compound & system & functional & remark & ΔG(INT4) vs. separated reactants (adduct, 25 °C) [kJ/mol] & product-complex free energy at 25 °C, referenced to the free reactants [kJ/mol] \\
\hline
cleavage of the Si-N bond in Si(NH2)F2-N(SiH3)2 (Si3N4 cluster model) by aqueous HF in the presence of HCl & 3 further explicit waters, etchant at 1 mol/L, its parts already together, associative path & LC-ωPBE-D3(BJ)/SMD//B3LYP-D4 & this method missed its lab check & -74.0 & -82.7 \\